First-principles data

[r²SCAN] Si-I, (Sn_Si–Te_Si) defect complex, overall spin moment 1 μB when the defect charge is +1, 0 μB when it is 0 (remark: depends on the cell's size; such values missed their lab check): 0 K emission peak width (FWHM) for capture of a CBM electron by the +1 charge state = 0.04 eV, luminescence band width at 0 K for capture of a hole by the defect with charge 0 = 0.04 eV
[HISS] monoclinic HfO2 in P21/c, (C_O–La_Hf) defect complex, O site with Hf coordination number 3 and average bond distance 2.08 Å, supercell moment 1 μB for charge +2, 2 μB for charge +1, metastable atomic arrangement for charge +1 (remark: it has rearranged away from the named sites; one charge is never the lowest (negative U); the host also self-traps holes; such values missed their lab check): luminescence band width at 0 K for capture of a hole by the defect with charge +1 = 0.52 eV
[DD-r²SCAN] 3C-CSi, point defect Cl_C, overall spin moment 0 μB when the defect charge is +3, 1 μB when it is +2 (remark: such values missed their lab check): 0 K emission peak width (FWHM) for capture of a CBM electron by the +3 charge state = 0.27 eV, luminescence band width at 0 K for capture of a hole by the defect with charge +2 = 0.28 eV
[DD-r²SCAN] monoclinic O2Zr, vanadium replacing Zr, overall spin moment 0 μB when the defect charge is +1, 1 μB when it is 0 (remark: the host also self-traps holes; such values missed their lab check): luminescence band width at 0 K for capture of a hole by the defect with charge 0 = 0.48 eV